| crystal | system | functional | remark | Ba solution energy with rock-salt BaO as the Ba source and monoclinic ZrO2 as the sink [eV per Ba] | doping-induced shift of the dopant-side vacuum level relative to the far-side vacuum level [eV] |
|---|---|---|---|---|---|
| unsupported 6-cation-layer ZrO2 (-111) slab cleaved from the monoclinic P21/c phase | adsorbate-free, 1 Ba substituted for Zr and 1 O removed per 44 Å² cell, Ba one cation layer below the outermost | r2SCAN on r2SCAN+rVV10 geometries | not checked against measurements | 1.497 | -0.41 |